{"compound": "Li3La3Zn2Ge4", "space_group": "P-3m1", "method": "r2SCAN", "mean atomic volume [Å³/atom]": 21.5}
{"compound": "KIn3Sn", "space_group": "P4/nmm", "method": "r2SCAN", "theoretical density [g cm⁻³]": 5.39, "energy relative to the most stable decomposition products [meV/atom]": -21, "cohesive energy per atom [eV atom⁻¹]": 2.51, "DOS(EF) [per eV per atom]": 0.23}
{"compound": "LiThI4", "space_group": "P-1", "method": "r2SCAN+rVV10", "ΔHf [eV atom⁻¹]": -1.35}
{"compound": "Y3Pd2", "space_group": "R-3", "method": "r2SCAN", "theoretical density [g cm⁻³]": 6.49, "energy relative to the most stable decomposition products [meV/atom]": 13, "cohesive energy per atom [eV atom⁻¹]": 4.84, "DOS(EF) [per eV per atom]": 1.03}